Calculated properties

According to LAK on r²SCAN geometries, an O atom (bonded to 3 In; 2.73 Å from the defect) at interstitial H (charge -1; as H on metal; nearest metals In at 1.8 Å, In at 1.9 Å, In at 3.1 Å, In at 3.3 Å and Ga at 3.4 Å) in amorphous In-Ga-Zn oxide (In:Ga:Zn = 3:1:1) (remark: such values missed their lab check; a learned potential made the glass; usually not the lowest form at this charge) has a NQCC C_Q for ¹⁷O of 3.61 MHz.

According to r2SCAN, an O atom (bonded to 1 In and 2 Ga; 3.16 Å from the defect) at interstitial H (charge +1; as a hydroxyl; nearest metals Ga at 2.4 Å, Ga at 2.5 Å, Ga at 2.6 Å, Ga at 2.8 Å and Ga at 3.1 Å) in In-Ga-O in the amorphous phase (In:Ga at. ratio 1:5) (remark: such values missed their lab check; a learned potential made the glass; includes a lasting rearrangement of the glass) has a NQCC C_Q for ¹⁷O of 6.38 MHz and a quadrupolar asymmetry parameter ηQ of 0.50.

At the r2SCAN level, an O atom (bonded to 2 In and 1 Zn at 1.97 to 2.04 Å) in amorphous In-Zn oxide (In:Zn = 2:1) (defect-free, quenched sample 3) (remark: such values missed their lab check; a learned potential made the glass) shows a NQCC C_Q for ¹⁷O of -2.56 MHz and a quadrupolar asymmetry parameter ηQ of 0.61.

According to HSE06 on r²SCAN geometries, an O atom (bonded to 3 Ga at 1.82 to 2.18 Å) in Ga2O3 in the amorphous phase (pristine structure from quench run 7) (remark: such values missed their lab check; a learned potential made the glass; the sign means little, as η is near 1) has a NQCC C_Q for ¹⁷O of 5.28 MHz.